{"compound": "tetragonal Zr2TiNb2N5", "space_group": "I4mm", "method": "PBEsol", "remark": "doubtful", "density of states within about 0.2 eV of the Fermi level [states/eV per atom]": 0.418}
{"compound": "hexagonal RbScTe2(11-20) slab", "space_group": "P63/mmc", "system": "8.5 Å film", "method": "r2SCAN+D3(BJ)", "electron affinity [eV]": 2.90}
{"compound": "tetragonal Co2NiAg", "space_group": "P4/mmm", "system": "zinc-on-nickel substitution (ZnNi), 1 in 8", "method": "vdW-DF2", "density of states within about 0.4 eV of the Fermi level [states/eV per atom]": 1.306, "spin polarisation near the Fermi level [%]": -73.26, "largest spin moment on one atom [μB]": 1.689}
{"compound": "YScCu2O4", "space_group": "P-3m1", "system": "(11-20) surface, 5.0 Å film", "method": "LDA", "ionization energy [eV]": 4.31}
{"compound": "tetragonal Ga2SSe2", "space_group": "I41md", "system": "germanium-on-gallium substitution (GeGa), 1 in 12", "method": "HSE06", "remark": "doubtful: the run may have ended in a false, metastable or unconverged electronic or spin state", "calculated widest gap near the Fermi level [eV]": 1.318, "calculated gap between filled and empty levels [eV]": 0.000, "net spin moment of the cell [μB]": 0.000, "largest spin moment on one atom [μB]": 0.000}
{"compound": "NiCuSn2", "space_group": "P-3m1", "method": "SCAN+rVV10", "remark": "doubtful: it includes the strain energy of another functional's geometry", "energy of formation [eV/atom]": -0.15}
{"compound": "monoclinic Ti2Te3(100) slab", "space_group": "C2/m", "system": "6.0 Å film", "method": "PET-OMat-S (machine-learned potential)", "surface energy [J/m2]": 0.04}
{"compound": "cubic Ti6IrPd", "space_group": "Pm-3", "system": "neutral palladium vacancy (VPd), 32-atom cell", "method": "rev-vdW-DF2", "density of states within about 0.4 eV of the Fermi level [states/eV per atom]": 1.451}
{"compound": "Sn4PtS9Se", "space_group": "Cm", "method": "r2SCAN+rVV10", "calculated widest gap near the Fermi level [eV]": 1.579, "calculated gap between filled and empty levels [eV]": 1.579}
{"compound": "trigonal Hf3S5Te", "space_group": "P31m", "system": "neutral tellurium vacancy (VTe), 54-atom cell", "method": "PBEsol", "calculated widest gap near the Fermi level [eV]": 0.842, "calculated gap between filled and empty levels [eV]": 0.000}
{"compound": "triclinic LaFeAl11", "space_group": "P-1", "system": "neutral lanthanum on the aluminum site (LaAl) (next to 8 Al and 1 Fe), 26-atom cell, from the pure elements", "method": "PBEsol", "defect formation energy [eV]": 1.62}
{"compound": "Zn3CdSSe2Te", "space_group": "Pm", "method": "PBEsol", "bulk modulus [GPa]": 59}
{"compound": "KLiHgF6", "space_group": "P312", "system": "(11-20) surface, 8.1 Å film", "method": "r2SCAN", "mean distance to the nearest neighbour [Å]": 1.978, "distance between the film's outermost nuclei [Å]": 7.477, "shortest distance between two atoms [Å]": 1.776}
{"compound": "rhombohedral BaCoS2O8", "space_group": "R-3", "method": "r2SCAN", "largest spin moment on one atom [μB]": 2.691}
{"compound": "Sr2SnS3", "space_group": "C2/c", "method": "LDA", "energy of formation [eV/atom]": -1.70}
{"compound": "rhombohedral Rh4SiP", "space_group": "R-3m", "system": "sulfur-on-phosphorus substitution (SP), 1 in 4", "method": "r2SCAN+D3(BJ)-ATM", "density of states within about 0.4 eV of the Fermi level [states/eV per atom]": 0.450}
{"compound": "Ca4S3", "space_group": "R-3m", "system": "(10-11) surface, 10.2 Å film", "method": "LDA", "density of states within about 0.2 eV of the Fermi level [states/eV per atom]": 0.404}
{"compound": "trigonal HgZn2SeTe2", "space_group": "P3m1", "system": "iodine-on-selenium substitution (ISe) (next to 4 Zn), 1 in 6", "method": "vdW-DF3-opt2", "substitution energy [eV]": 0.55}
{"compound": "La2CuO4", "space_group": "Cmce", "system": "Sc substituting for La, 1 in 8", "method": "r2SCAN", "lattice constant a [Å]": 5.342, "lattice constant b [Å]": 13.10, "lattice constant c [Å]": 5.387, "change in volume per atom [%]": -1.129}
{"compound": "hexagonal InGaO3", "method": "DD-r2SCANH", "calculated widest gap near the Fermi level [eV]": 4.362, "calculated gap between filled and empty levels [eV]": 4.362, "experimental value": "InGaO3 (β-Ga2O3 type, C2/m): band gap 3.3 eV (approximate)"}
{"compound": "1T'-TaTe2", "method": "HSE06+D3(BJ)", "density of states within about 0.4 eV of the Fermi level [states/eV per atom]": 0.270}
{"compound": "monoclinic Ca2RuSi2", "space_group": "C2/m", "method": "PET-OMAD-S (machine-learned potential)", "volume [Å³/atom]": 20.1}
{"compound": "orthorhombic B4N3P", "space_group": "Amm2", "system": "neutral phosphorus vacancy (VP), 64-atom cell, from the pure elements", "method": "rMS-RPBEl", "remark": "doubtful: it includes the strain energy of another functional's geometry", "defect formation energy [eV]": 0.72}
{"compound": "monoclinic Nb2Pt3", "space_group": "C2/m", "method": "PBEsol", "density of states within about 0.4 eV of the Fermi level [states/eV per atom]": 0.621}